DFT results

[r2SCAN+D3(BJ)-ATM] LaCuAlSi2 in I4mm, at the lattice parameters of LaPtAlSi2: density of states within about 0.2 eV of the Fermi energy = 0.229 states/eV per atom
[DFT (PBEsol)] YAu2As2 in P-3m1: density of states within about 0.2 eV of the Fermi energy = 0.275 states/eV per atom, single-crystal elastic constant C11 = 174.7 GPa, single-crystal elastic constant C12 = 86.58 GPa, single-crystal elastic constant C13 = 57.03 GPa, single-crystal elastic constant C33 = 134.4 GPa, single-crystal elastic constant C44 = -2.81 GPa
[HSE06 hybrid DFT] SrLa in P-3m1: density of states within about 0.2 eV of the Fermi energy = 1.104 states/eV per atom, G_VRH = 7.61 GPa, E_VRH = 19.96 GPa, single-crystal elastic constant C11 = 30.65 GPa, single-crystal elastic constant C12 = 17.13 GPa, single-crystal elastic constant C13 = 5.88 GPa
[MS0] AuCu5 in P-62m: density of states within about 0.2 eV of the Fermi energy = 0.323 states/eV per atom
[HSEsol] Cd3GeN in Pm-3m: density of states within about 0.2 eV of the Fermi energy = 0.389 states/eV per atom
[optB88-vdW] PdAlTe4 in C2/m, (001) plane strained biaxially by -2.4%: density of states within about 0.2 eV of the Fermi energy = 0.462 states/eV per atom, strain-induced change in total energy = 7.965 meV atom⁻¹, avg. in-plane stress (+ = tension) = -2.051 GPa
[HSE06 hybrid DFT] Hf2SiO in P6_3/mmc: density of states within about 0.2 eV of the Fermi energy = 0.251 states/eV per atom, G_VRH = 93.26 GPa, E_VRH = 237.8 GPa, single-crystal elastic constant C11 = 283.6 GPa, single-crystal elastic constant C12 = 105.2 GPa, single-crystal elastic constant C13 = 130.1 GPa
[rev-vdW-DF2] In4Sn in C2/m, (001) plane strained biaxially by +1.5%: density of states within about 0.2 eV of the Fermi energy = 0.473 states/eV per atom, avg. in-plane stress (+ = tension) = 1.050 GPa
[HSE06 hybrid DFT] Ti5Mo in Cmmm: density of states within about 0.2 eV of the Fermi energy = 0.688 states/eV per atom
[HSE06 hybrid DFT] NiAs-type AlP, pressure: 4 GPa: density of states within about 0.2 eV of the Fermi energy = 0.096 states/eV per atom
[r2SCAN+SOC] Ti2TaMo3 in Cmmm, [100] axis strained uniaxially by +1%: density of states within about 0.2 eV of the Fermi energy = 1.439 states/eV per atom, strain-induced change in total energy = 0.271 meV atom⁻¹, applied uniaxial stress (σ > 0 for tension) = 0.629 GPa
[DFT-LDA] TiZn2Si in P4/mmm, +1% biaxial strain in the (001) plane: density of states within about 0.2 eV of the Fermi energy = 0.287 states/eV per atom, mean Fermi velocity ⟨vF⟩ = 6.432 10⁵ m/s, strain-induced change in total energy = 2.429 meV atom⁻¹, avg. in-plane stress (+ = tension) = 2.833 GPa